{"compound": "gas-phase reaction SiCl3(O2CH) → SiCl3 + O2CH", "method": "ωB97M(2)//PBE0-D3(BJ)", "remark": "not checked against measurements", "bond dissociation enthalpy (BDE) at 298 K [kJ mol⁻¹]": 493.4}
{"compound": "gas-phase reaction SiH2Me2 → SiH2Me + Me", "method": "r²SCAN-D4//PBE0-D3(BJ)", "bond dissociation enthalpy (BDE) at 298 K [kJ mol⁻¹]": 347.4}